formula; space group; functional; cell volume per atom [Å³/atom]
Al4As5B; I-4m2, No. 119; DFT-r2SCAN; 21.0